Calculated properties

formula & symmetry & system & theory & remark & result \\
\hline
the gas-phase silylation HfCl4 + SiH2Cl2 → Hf(SiHCl2)Cl3 + HCl & - & - & transition-state theory with Eckart tunneling on r2SCAN-D4//ωB97X-D3(BJ) & not checked against measurements & common logarithm of the high-pressure limiting rate coefficient in cm³ molecule⁻¹ s⁻¹ at 100 °C -40.2; common logarithm of the high-pressure limiting rate coefficient in cm³ molecule⁻¹ s⁻¹ at 200 °C -34.7; common logarithm of the high-pressure limiting rate coefficient in cm³ molecule⁻¹ s⁻¹ at 300 °C -31.1; common logarithm of the high-pressure limiting rate coefficient in cm³ molecule⁻¹ s⁻¹ at 400 °C -28.5 \\
NH$_2$/NH-terminated β-Si$_3$N$_4$(0001) with 6.0 NH$_2$ nm⁻² and 6.0 NH nm⁻² & - & W atom (in F4H2NW; bonded to 4 F and N, and to N of the surface) of the adsorbed product of the step N-WF5* + NH3 → N-WF4(NH2)* + HF (earlier: WF6 binds at N-H and loses F as HF), adsorbate coverage of 0.67 per nm² & r2SCAN+rVV10 & the product may have lower forms & shortest W–F bond length 1.91 Å; d$_{max}$(W–F) 1.97 Å; interatomic distance between bonded W and N atoms 1.94 Å; r(W_ads–N_surf) 1.79 Å; height relative to the topmost heavy atom of the surface before adsorption 1.5 Å \\
butanal adsorbed on amorphous Al2O3 with 7.2 OH per nm² & - & molecularly adsorbed at 0.90 per nm² & rev-vdW-DF2//r2SCAN+rVV10 & not checked against measurements; one small patch, and a learned potential made the glass; the surface is metastable, as it has a lower form & adsorption energy, negative when adsorption is favourable -1.06 eV \\
θ-TaN(0001), with a full layer of NH in the places of the next N & - & reaction N-H* + HfCl4 → N-HfCl3* + HCl, simulation cell cross-section 0.89 nm² & r2SCAN+rVV10 & its electronic state is in doubt & H–Cl separation at the saddle point for the bond that forms 1.49 Å; Hf–N separation at the saddle point for the bond that forms 2.19 Å; N–H separation at the saddle point for the bond that breaks 1.43 Å; Hf–Cl separation at the saddle point for the bond that breaks 3.34 Å; lower limit on the imaginary-mode wavenumber at the TS 627 cm⁻¹; zero-point energy of the transition state less that of the separated reactants -0.15 eV \\
clean RuAl(110) surface & - & surface Ru atom (bonded to 6 Al and 4 Ru, and to O and Mo of the adsorbate; level with the adsorbate-free surface's top heavy atom) beside intact adsorbed MoO2Cl2, adsorbate coverage of 1.00 per nm² & r2SCAN ΔSCF on r2SCAN+rVV10 geometries & its lab check passed, but had no case like this; partly dissociated, with a bond stretched by over 18%; its calibration, in a metal, may not carry over; at best metastable, as a reacted form is lower & ruthenium 3d5/2 electron binding energy below the Fermi level after calibration against a single experimental peak 279.22 eV \\
A-lanthanum sesquioxide & - & Fe on the La site (Fe$_{La}$), ground-state configuration in each charge state & DFT-HSE06 & the supercell may bias an open shell's anisotropy; not checked against measurements & lowest principal elastic dipole moment at charge +2 and E$_F$ = E$_v$ (positive sign: defect expands the lattice) -7.6 eV; elastic dipole tensor, middle principal component, q = +2, E$_F$ at VBM, positive if the defect expands the lattice -4.6 eV; highest elastic dipole principal value for the defect with charge +2, Fermi level at the top of the valence band (expansion positive) 2.9 eV \\
amorphous multicomponent oxide with In, Ga and Zn cations in a mole ratio of 5:1:3 & - & H atom (neighbours In at 1.85 Å (which has 5 O), In at 2.05 Å (5 O); nearest O at 2.83 and 2.91 Å) at an O vacancy holding one H (charge +1; as H on metal; the missing O was bonded to 3 In and 1 Zn; nearest metals In at 2.0 Å, In at 2.4 Å, In at 2.5 Å, Zn at 2.9 Å and In at 3.4 Å) & DFT-r2SCAN & such values missed their lab check, which had only other elements; a learned potential made the glass; the structure isn't a minimum in HSE06 & ²H quadrupolar coupling constant (C_Q) 0.059 MHz; EFG asymmetry parameter η 0.13 \\
reaction C6H6* → cyclo[CCHCHCHCHCH]* + H* on Si-terminated C54-TiSi2(111) precovered with 18.4 Si per nm² & - & cell cross-section 1.36 nm^2 & harmonic transition-state theory on RPBE//rev-vdW-DF2 & the surface itself rearranges; the layer rearranges into a lower form than its reference; an adsorbed state may be short-lived; the layer is metastable; only an estimate, as no saddle converged; the reactant is unbound in this method, so this means little & log10(k$_1$/s⁻¹), forward step, T = 200 °C 12.5; log10(k$_1$/s⁻¹), forward step, T = 300 °C 12.9; log10(k$_1$/s⁻¹), forward step, T = 400 °C 13.1 \\
amorphous indium zinc oxide with an atomic In:Zn ratio of 1:1 & - & In atom (bonded to 5 O at 2.06 to 2.16 Å), pristine, quenched model 2 & DFT-r2SCAN & such values missed their lab check, which had only other elements; a learned potential made the glass & ¹¹⁵In NMR quadrupolar coupling parameter C_Q 81 MHz; EFG asymmetry parameter η 0.69 \\
Si(100)-p(2×2) (clean, buckled dimers) & - & C atom (bonded to 2 F, and to 2 Si of the surface) of intact adsorbed CF2, adsorbate coverage of 0.85 per nm² & HSE06 ΔSCF on r2SCAN+rVV10 geometries & - & C 1s BE (vs. E$_{vac}$ of the adsorbate-free surface, one-point calibration to experiment) 292.48 eV \\
antipolar HfO$_2$ (orthorhombic, Pbca, No. 61) with site occupancies of 6.25% V (cation) and 3.12% N (anion) & - & 0 GPa, Hf$_{30}$V$_2$O$_{62}$N$_2$ quasirandom supercell, single configuration & r2SCAN+rVV10 & - & mean q$_B$(V) 2.17 e; mean q$_B$(Hf) 2.73 e; mean q$_B$(O) -1.35 e; mean q$_B$(N) -1.15 e \\
InGaZnO$_4$ (indium gallium zinc oxide) & P2/m, #10 & O vacancy (V$_{O}$), ordered cation arrangement, at the O site with 3 In and 1 Zn nearest neighbours, mean distance 2.12 Å, net magnetization 0 μB in charge state +2 and 1 μB in charge state +1, metastable structure in charge state +2 & DFT-HSE06 & one charge is never the lowest (negative U) & (+2/+1) level relative to the valence band maximum 2.60 eV; (+2/+1) level's depth below the conduction band minimum 0.42 eV \\
the intermediate in the aqueous oxidation of the Si-H bond of Si(SiH3)2F-H (a cluster model of silicon) by H2O2 & - & 3 further explicit waters, etchant at 1 mol/L, multistep oxidation; at this point: adduct & ωB97M-V/SMD//B3LYP-D4 & - & Wiberg bond index of the Si–H bond to the leaving group 0.90; IAO atomic charge at the Si centre 0.77 e; IAO charge on the leaving H -0.17 e; Wiberg bond order (WBO) of the new silicon–oxygen bond 0.41 \\
gas-phase reaction HF + Si(OSiH3)3 → H + SiF(OSiH3)3 & - & second reactant: a molecular model of an E′ centre, which is a threefold Si with an unpaired electron; surface modeled: silica & transition-state theory with Eckart tunneling on r2SCAN-D4//ωB97X-D3(BJ) & not checked against measurements & common logarithm of the high-pressure limiting rate coefficient in cm³ molecule⁻¹ s⁻¹ at 100 °C -19.4; common logarithm of the high-pressure limiting rate coefficient in cm³ molecule⁻¹ s⁻¹ at 200 °C -18.1; common logarithm of the high-pressure limiting rate coefficient in cm³ molecule⁻¹ s⁻¹ at 300 °C -17.3; common logarithm of the high-pressure limiting rate coefficient in cm³ molecule⁻¹ s⁻¹ at 400 °C -16.6 \\
splitting of chemisorbed SiCl$_2$F$_2$ into adsorbed SiCl$_2$F and a fluorine adatom on Si-terminated TaSi$_2$(10$\bar{1}$2) & - & - & harmonic transition-state theory on RPBE//rev-vdW-DF2 & the saddle is mainly another motion than the bond's breaking & log10 k$_b$ (s⁻¹ per site, unit coverages) at 300 °C 3.0; log10 of the reaction probability per gas-surface collision at 300 °C -13.8 \\
clean silicon (001) surface with a 2×1 reconstruction & - & reaction Si2H6(g) → Si2H5* + H* (dissociative adsorption; Si2H5 goes to the Si atom and H to the As atom) at the two atoms of one dimer (bare Si and bare As), periodic surface cell, 2.36 nm² & r2SCAN+rVV10 & its electronic state is in doubt & ZPE(product) − ZPE(separated reactants) 0.03 eV \\